crystal & case & theory & remark & distance r(Li–Si) to the 7th nearest Si (counting atoms neighbouring Li or its site before relaxation) [Å] & Li–Si stretching force constant for the 7th nearest Si among the neighbors of Li and of its initial site [eV/Å²] \\
\hline
4H-carborundum & Li-on-C substitution, 4H, C k site, +1 charge state, off-center Li, resembling a vacancy–interstitial pair & hybrid DFT (HSE06) & from a small supercell, whose images affect the defect strongly & 3.51 & 0.1 \\